Relaxed structures from a DFT study of interstitial Li at the Si core of the 90° Shockley partial in SiC (F-43m)

They can include metastable forms and reference structures, such as a clean host or a free molecule. Learned potentials proposed many of the starting structures, and made any amorphous part.

The defect in the dipole's cell (C288LiSi288, charge +1), relaxed in r2SCAN:
577
Lattice="15.0888 -15.1411 0.0158 16.9147 15.1411 -0.0209 0 0 12.3218" pbc="T T T"
Si 17.452 -12.282 0.012
C 12.054 -10.415 0.011
C 17.394 -10.397 0.008
Si 13.836 -9.779 0.01
C 8.444 -7.882 0.016
C 13.824 -7.883 0.007
Si 15.609 -7.254 0.006
C 15.647 -5.363 0.005
C 20.928 -5.381 0.005
Si 22.7 -4.785 0.022
Si 6.599 -4.707 0.008
Si 17.435 -4.733 0.003
C 22.753 -2.9 0.023
C 27.843 -2.917 0.007
C 6.516 -2.807 0.005
C 17.541 -2.844 0
Si 14.045 -2.197 0
C 2.608 -0.31 0.033
C 14.3 -0.313 0.001
Si 0.8 0.323 0.005
Si 6.024 0.384 0.005
C 16.281 2.212 -0.003
C 27.267 2.158 0.005
Si 18.084 2.843 -0.007
Si 29.042 2.829 -0.006
Si 12.839 2.908 -0.004
C 18.154 4.734 0
C 23.549 4.683 0.028
C 12.872 4.77 0.004
Si 25.352 5.328 0.004
Si 14.634 5.381 0.001
Si 19.951 5.353 0.004
C 9.34 7.244 -0.004
C 14.636 7.257 0.005
C 19.966 7.252 0.002
Si 11.105 7.854 0.018
Si 16.4 7.887 -0.001
Si 21.754 7.882 0.006
C 11.08 9.715 0.046
C 16.359 9.774 -0.005
C 21.727 9.787 -0.004
Si 12.826 10.356 0.005
Si 18.12 10.405 -0.009
C 18.019 12.296 -0.017
Si 14.466 12.908 -0.018
Si 10.971 0.513 0.117
Si 23.544 2.755 0.065
Si 24.523 -2.323 0.17
C 25.056 -0.5 0.606
Si 8.906 0.577 1.11
C 26.589 -0.493 1.317
C 9.429 -2.747 1.446
C 13.051 -12.935 1.547
C 14.738 -10.406 1.549
C 20.029 -10.362 1.531
Si 16.504 -9.77 1.548
C 11.132 -7.888 1.547
C 16.492 -7.884 1.546
C 21.776 -7.88 1.537
Si 12.932 -7.256 1.548
Si 23.546 -7.291 1.549
Si 18.262 -7.248 1.544
C 12.969 -5.353 1.547
C 18.293 -5.368 1.543
C 7.552 -5.298 1.544
Si 20.068 -4.752 1.545
Si 9.375 -4.68 1.506
Si 14.776 -4.73 1.546
C 20.151 -2.869 1.539
C 14.884 -2.836 1.547
Si 5.524 -2.21 1.549
Si 11.362 -2.154 1.521
Si 16.703 -2.203 1.539
C 22.173 -0.381 1.489
C 16.94 -0.317 1.526
Si 18.766 0.312 1.498
Si 30.168 0.312 1.512
C 3.257 2.229 1.535
C 13.653 2.221 1.539
C 18.963 2.2 1.528
C 8.463 2.342 1.461
Si 20.797 2.804 1.533
Si 4.972 2.916 1.517
Si 15.432 2.852 1.54
Si 10.218 2.969 1.522
C 15.497 4.737 1.541
C 20.847 4.71 1.542
C 26.244 4.666 1.539
C 10.225 4.807 1.537
Si 6.695 5.408 1.507
Si 11.996 5.389 1.543
Si 17.276 5.367 1.54
C 17.288 7.257 1.54
C 22.667 7.252 1.549
Si 13.749 7.875 1.546
Si 19.067 7.884 1.54
C 13.712 9.751 1.548
C 19.031 9.78 1.535
Si 15.459 10.395 1.536
Si 20.805 10.409 1.534
C 15.366 12.28 1.524
Si 17.1 12.93 1.524
C 16.883 14.821 1.52
Si 14.81 -12.295 1.551
Si 11.131 -9.806 1.552
Si 7.545 -7.237 1.558
C 23.542 -5.445 1.558
Si 25.291 -4.837 1.625
C 3.778 -2.833 1.553
Si 21.926 -2.272 1.553
Si 26.963 -2.329 1.555
C 5.32 -0.266 1.619
C 11.765 -0.3 1.585
Si 3.458 0.346 1.565
Si 13.515 0.331 1.558
Si 26.268 2.726 1.552
Si 22.654 5.326 1.567
C 11.99 7.247 1.556
C 25.262 -2.995 1.715
C 24.384 2.108 1.656
Li 7.266 -0.788 1.909
Si 23.92 0.232 1.869
C 9.088 -0.283 2.871
C 29.276 -0.336 3.012
Si 21.343 0.269 3.018
Si 27.399 0.265 2.964
Si 7.581 2.957 3.013
C 7.58 4.804 3.041
C 15.712 -12.926 3.091
Si 17.458 -12.283 3.096
C 12.051 -10.423 3.089
C 17.394 -10.401 3.088
Si 13.833 -9.783 3.088
Si 19.146 -9.755 3.082
C 8.443 -7.884 3.096
C 13.824 -7.887 3.087
C 19.131 -7.886 3.083
Si 15.609 -7.256 3.086
Si 20.895 -7.271 3.08
Si 10.239 -7.238 3.085
C 15.648 -5.366 3.084
C 20.904 -5.416 3.085
C 10.261 -5.306 3.073
Si 22.67 -4.845 3.092
Si 12.087 -4.708 3.087
Si 17.434 -4.734 3.083
Si 6.655 -4.643 3.088
C 22.676 -3.019 3.089
C 27.846 -2.903 3.102
C 12.172 -2.806 3.096
C 17.538 -2.847 3.08
C 6.644 -2.654 3.075
Si 2.846 -2.199 3.098
Si 8.697 -2.16 3.058
Si 14.036 -2.191 3.09
Si 19.329 -2.223 3.077
C 2.617 -0.307 3.093
C 14.301 -0.308 3.111
C 19.549 -0.335 3.056
Si 0.812 0.324 3.073
Si 16.112 0.325 3.085
Si 10.875 0.35 3.086
C 11.017 2.238 3.056
C 16.288 2.212 3.077
C 21.66 2.157 3.096
C 27.242 2.163 3.065
C 5.816 2.373 3.072
Si 18.09 2.841 3.073
Si 29.03 2.818 3.061
Si 12.797 2.857 3.075
C 12.847 4.736 3.082
C 18.16 4.736 3.078
C 23.546 4.682 3.128
Si 25.352 5.325 3.087
Si 9.344 5.405 3.073
Si 14.621 5.364 3.081
Si 19.958 5.357 3.082
C 14.628 7.244 3.084
C 9.338 7.254 3.082
C 19.977 7.265 3.079
Si 11.108 7.849 3.101
Si 16.394 7.881 3.081
Si 21.771 7.902 3.085
C 11.09 9.7 3.129
C 16.356 9.769 3.077
C 21.762 9.832 3.074
Si 12.825 10.359 3.094
Si 18.117 10.403 3.075
C 18.015 12.294 3.067
Si 14.461 12.917 3.056
Si 23.533 2.756 3.185
Si 24.357 -2.348 3.267
Si 5.941 0.546 3.263
C 23.845 -0.513 3.731
Si 8.103 0.507 4.247
C 22.306 -0.502 4.404
C 26.733 -0.38 4.548
C 8.433 2.313 4.543
C 13.036 -12.939 4.623
Si 14.804 -12.3 4.63
C 14.734 -10.41 4.63
C 20.027 -10.356 4.633
Si 11.15 -9.784 4.63
Si 16.502 -9.773 4.629
C 11.142 -7.875 4.624
C 16.489 -7.887 4.627
C 21.778 -7.879 4.621
Si 12.937 -7.251 4.626
Si 18.259 -7.253 4.624
Si 23.547 -7.281 4.637
Si 7.544 -7.236 4.636
C 12.974 -5.353 4.623
C 18.288 -5.375 4.624
C 23.544 -5.428 4.644
C 7.551 -5.297 4.631
Si 20.062 -4.766 4.623
Si 9.373 -4.683 4.631
Si 14.78 -4.731 4.624
C 20.137 -2.893 4.62
C 3.804 -2.83 4.622
C 14.89 -2.841 4.624
C 9.429 -2.75 4.649
Si 21.908 -2.328 4.611
Si 26.958 -2.272 4.632
Si 16.704 -2.204 4.621
Si 5.569 -2.141 4.632
C 16.942 -0.318 4.62
Si 13.443 0.342 4.646
Si 18.746 0.315 4.602
Si 30.147 0.309 4.572
C 3.25 2.232 4.625
C 13.637 2.222 4.62
C 18.951 2.205 4.616
Si 15.427 2.848 4.616
Si 20.777 2.819 4.621
Si 26.338 2.806 4.638
Si 4.969 2.926 4.631
Si 10.195 2.901 4.596
C 15.494 4.735 4.62
C 20.84 4.721 4.627
C 26.279 4.711 4.622
C 10.214 4.764 4.607
Si 22.648 5.339 4.649
Si 6.698 5.405 4.594
Si 11.984 5.37 4.625
Si 17.276 5.365 4.619
C 11.985 7.234 4.637
C 17.289 7.256 4.619
C 22.665 7.26 4.63
Si 13.746 7.867 4.627
Si 19.069 7.885 4.62
C 13.714 9.741 4.627
C 19.036 9.781 4.613
Si 15.458 10.395 4.616
Si 20.812 10.42 4.614
C 15.364 12.285 4.603
Si 17.101 12.931 4.605
C 16.885 14.824 4.587
Si 25.3 -4.826 4.683
C 25.277 -2.975 4.74
Si 11.321 -2.156 4.659
C 5.144 -0.279 4.706
C 11.573 -0.27 4.691
Si 3.397 0.34 4.659
C 24.557 2.142 4.741
Si 24.987 0.258 4.954
C 7.822 -0.286 5.955
Si 21.516 0.26 6.048
Si 8.319 -2.14 6.104
C 19.637 -0.338 6.102
C 29.358 -0.34 6.127
Si 27.564 0.263 6.082
C 21.692 2.158 6.137
C 5.872 2.259 6.147
Si 7.586 2.936 6.103
C 7.579 4.788 6.126
Si 9.344 5.388 6.147
C 18.027 12.298 6.146
Si 14.466 12.907 6.144
C 15.706 -12.926 6.173
Si 17.452 -12.281 6.177
C 12.054 -10.415 6.172
C 17.393 -10.396 6.17
Si 13.836 -9.779 6.172
Si 19.145 -9.737 6.167
C 8.443 -7.88 6.177
C 13.824 -7.883 6.168
C 19.136 -7.867 6.165
Si 15.609 -7.254 6.167
Si 20.906 -7.253 6.162
Si 10.244 -7.246 6.167
C 15.647 -5.364 6.166
C 20.928 -5.381 6.167
C 10.276 -5.333 6.156
Si 22.7 -4.786 6.183
Si 6.599 -4.697 6.172
Si 12.097 -4.719 6.164
Si 17.435 -4.733 6.164
C 22.753 -2.901 6.184
C 27.843 -2.917 6.168
C 6.524 -2.803 6.164
C 12.205 -2.825 6.166
C 17.541 -2.845 6.161
Si 2.867 -2.195 6.175
Si 14.044 -2.198 6.165
Si 19.34 -2.22 6.152
C 2.606 -0.308 6.202
C 14.296 -0.314 6.163
Si 0.8 0.322 6.17
Si 16.098 0.324 6.151
Si 6.047 0.367 6.191
C 16.28 2.212 6.158
C 27.267 2.158 6.167
C 11.07 2.344 6.151
Si 18.083 2.843 6.155
Si 23.545 2.756 6.226
Si 29.042 2.829 6.156
Si 12.825 2.899 6.159
C 18.154 4.734 6.161
C 23.55 4.683 6.189
C 12.866 4.764 6.165
Si 25.351 5.33 6.165
Si 14.63 5.378 6.163
Si 19.951 5.354 6.165
C 9.339 7.241 6.157
C 14.635 7.255 6.166
C 19.967 7.254 6.163
Si 11.104 7.852 6.18
Si 16.399 7.887 6.16
Si 21.755 7.886 6.167
C 11.08 9.714 6.207
C 16.361 9.774 6.156
C 21.73 9.791 6.156
Si 12.825 10.355 6.166
Si 18.124 10.408 6.154
Si 24.522 -2.324 6.331
Si 10.916 0.5 6.298
C 25.056 -0.5 6.767
Si 8.814 0.506 7.326
C 26.589 -0.494 7.477
C 9.411 -2.733 7.612
C 22.173 -0.381 7.65
C 8.448 2.317 7.626
C 13.051 -12.935 7.709
Si 14.811 -12.295 7.713
C 14.738 -10.406 7.711
C 20.03 -10.366 7.693
Si 11.131 -9.806 7.714
Si 16.504 -9.77 7.71
C 11.132 -7.888 7.709
C 16.492 -7.884 7.707
C 21.776 -7.883 7.698
Si 12.932 -7.256 7.71
Si 23.546 -7.293 7.71
Si 7.545 -7.233 7.719
Si 18.261 -7.248 7.706
C 12.969 -5.354 7.709
C 18.293 -5.368 7.704
C 23.542 -5.446 7.719
C 7.55 -5.296 7.707
Si 20.068 -4.752 7.706
Si 9.368 -4.665 7.671
Si 14.776 -4.73 7.707
C 20.151 -2.869 7.7
C 3.823 -2.812 7.716
C 14.884 -2.837 7.709
Si 21.926 -2.272 7.714
Si 26.963 -2.33 7.716
Si 11.344 -2.151 7.689
Si 16.703 -2.204 7.7
Si 5.606 -2.145 7.73
C 11.758 -0.299 7.748
C 16.94 -0.318 7.685
Si 3.474 0.346 7.729
Si 13.505 0.33 7.718
Si 18.766 0.312 7.658
Si 30.168 0.312 7.674
C 3.259 2.23 7.697
C 13.648 2.22 7.7
C 18.963 2.2 7.688
Si 26.268 2.727 7.713
Si 20.797 2.804 7.693
Si 4.979 2.907 7.682
Si 10.201 2.949 7.684
Si 15.428 2.851 7.7
C 15.496 4.737 7.702
C 20.847 4.71 7.703
C 26.244 4.667 7.7
C 10.219 4.795 7.698
Si 22.654 5.328 7.728
Si 6.697 5.403 7.668
Si 11.99 5.382 7.704
Si 17.276 5.368 7.701
C 11.988 7.243 7.717
C 17.29 7.26 7.701
C 22.667 7.254 7.71
Si 13.747 7.873 7.707
Si 19.07 7.89 7.701
C 13.712 9.749 7.709
C 19.04 9.787 7.696
Si 15.46 10.395 7.697
Si 20.818 10.429 7.696
C 15.367 12.28 7.685
Si 17.104 12.93 7.685
C 16.882 14.821 7.683
Si 25.291 -4.838 7.785
C 5.336 -0.257 7.782
C 24.384 2.108 7.817
C 25.262 -2.995 7.875
Si 23.92 0.232 8.03
C 9.091 -0.277 9.061
Si 27.398 0.264 9.124
C 17.394 -10.402 9.249
Si 13.833 -9.783 9.249
Si 19.147 -9.757 9.242
C 13.825 -7.888 9.248
C 19.132 -7.887 9.244
Si 15.609 -7.256 9.247
Si 20.895 -7.272 9.24
Si 10.238 -7.235 9.245
C 15.648 -5.366 9.245
C 20.904 -5.416 9.245
C 10.259 -5.303 9.232
Si 12.085 -4.707 9.247
Si 17.434 -4.734 9.244
C 22.676 -3.019 9.25
C 17.539 -2.847 9.241
Si 2.86 -2.199 9.248
Si 19.329 -2.223 9.237
Si 8.6 -2.105 9.181
C 19.549 -0.335 9.216
C 29.275 -0.336 9.173
Si 0.816 0.324 9.233
Si 10.869 0.35 9.248
Si 16.112 0.325 9.244
Si 21.343 0.269 9.179
C 11.016 2.238 9.219
C 16.289 2.212 9.237
C 27.242 2.163 9.226
C 5.823 2.35 9.233
Si 18.09 2.841 9.233
Si 29.03 2.818 9.222
Si 7.579 2.949 9.176
Si 12.794 2.857 9.235
C 12.847 4.735 9.243
C 18.16 4.736 9.238
C 7.58 4.8 9.204
Si 25.352 5.326 9.247
Si 9.343 5.402 9.233
Si 14.62 5.364 9.242
Si 19.957 5.357 9.242
C 14.628 7.244 9.245
C 9.338 7.252 9.242
C 19.977 7.265 9.24
Si 16.395 7.882 9.241
Si 21.77 7.903 9.245
C 16.358 9.77 9.237
C 21.761 9.83 9.236
Si 18.12 10.405 9.234
C 18.022 12.295 9.225
Si 14.46 12.916 9.216
C 15.713 -12.926 9.252
Si 17.46 -12.284 9.255
C 12.051 -10.423 9.25
C 8.443 -7.884 9.256
Si 22.67 -4.845 9.252
Si 6.65 -4.641 9.253
C 27.845 -2.904 9.263
C 12.168 -2.806 9.256
C 6.645 -2.669 9.253
Si 14.032 -2.191 9.25
C 2.62 -0.307 9.251
C 14.303 -0.308 9.268
C 21.66 2.157 9.257
Si 23.533 2.756 9.346
C 23.546 4.682 9.289
Si 11.107 7.848 9.262
C 11.089 9.699 9.29
Si 12.825 10.358 9.255
Si 24.357 -2.348 9.428
Si 6.01 0.502 9.381
C 23.845 -0.513 9.892
Si 8.101 0.51 10.417
C 22.306 -0.502 10.565
C 26.732 -0.38 10.709
Si 30.148 0.309 10.732
C 8.441 2.316 10.716
C 16.885 14.824 10.746
C 13.036 -12.939 10.784
Si 14.805 -12.3 10.789
C 14.734 -10.41 10.791
C 20.029 -10.361 10.792
Si 11.15 -9.784 10.79
Si 16.502 -9.773 10.789
C 11.142 -7.875 10.783
C 16.489 -7.887 10.788
C 21.777 -7.879 10.781
Si 12.937 -7.251 10.786
Si 18.259 -7.253 10.784
Si 23.547 -7.281 10.797
Si 7.544 -7.237 10.797
C 12.975 -5.353 10.782
C 18.288 -5.375 10.785
C 23.544 -5.428 10.805
C 7.55 -5.302 10.792
Si 20.062 -4.766 10.783
Si 25.3 -4.825 10.844
Si 9.367 -4.673 10.782
Si 14.78 -4.731 10.784
C 20.137 -2.893 10.781
C 3.802 -2.832 10.784
C 14.891 -2.841 10.783
C 9.407 -2.738 10.777
Si 21.908 -2.328 10.772
Si 26.958 -2.272 10.793
Si 11.308 -2.155 10.809
Si 16.704 -2.204 10.781
Si 5.567 -2.149 10.783
C 5.157 -0.285 10.846
C 11.589 -0.27 10.845
C 16.943 -0.318 10.78
Si 3.409 0.337 10.808
Si 13.454 0.343 10.802
Si 18.746 0.315 10.763
C 3.253 2.229 10.786
C 13.642 2.223 10.778
C 18.951 2.205 10.777
Si 15.43 2.849 10.775
Si 20.777 2.819 10.781
Si 26.338 2.806 10.798
Si 4.974 2.916 10.78
Si 10.2 2.906 10.756
C 15.495 4.736 10.781
C 20.84 4.72 10.787
C 26.279 4.711 10.783
C 10.216 4.768 10.769
Si 22.648 5.339 10.809
Si 6.697 5.405 10.753
Si 11.986 5.373 10.785
Si 17.277 5.365 10.779
C 11.986 7.236 10.798
C 17.289 7.256 10.78
C 22.664 7.259 10.79
Si 13.747 7.868 10.787
Si 19.068 7.884 10.78
C 13.714 9.741 10.788
C 19.034 9.78 10.774
Si 15.458 10.396 10.776
Si 20.81 10.418 10.773
C 15.364 12.285 10.762
Si 17.101 12.931 10.76
C 25.277 -2.974 10.9
C 24.557 2.142 10.902
Si 24.987 0.258 11.115
Si 8.334 -2.161 12.242
C 7.829 -0.281 12.165
Si 21.516 0.26 12.209
Si 27.564 0.263 12.243
C 15.706 -12.927 12.333
Si 19.145 -9.738 12.323
C 19.137 -7.868 12.324
Si 20.906 -7.252 12.322
Si 10.244 -7.247 12.324
C 10.276 -5.333 12.309
Si 12.097 -4.72 12.322
C 12.204 -2.825 12.318
Si 2.851 -2.198 12.322
Si 19.34 -2.22 12.313
C 19.636 -0.338 12.263
C 29.358 -0.339 12.288
Si 16.101 0.325 12.312
C 21.691 2.158 12.298
C 5.873 2.265 12.31
C 11.087 2.358 12.31
Si 7.588 2.947 12.259
C 7.578 4.796 12.288
Si 9.346 5.394 12.306
